| formula | space group | case | method | remark | result |
|---|---|---|---|---|---|
| monoclinic Mn3CuFe6Al6 | C2 | - | PBEsol | doubtful | net moment 0.09 μB/atom |
| tetragonal Y2RhAl8 | P4/mmm | Zn-for-Al substitution (Zn_Al) (site 3 of 3), x_Zn = 6.25% | r2SCAN | - | density of states within about 0.4 eV of the Fermi level 0.285 states/eV per atom |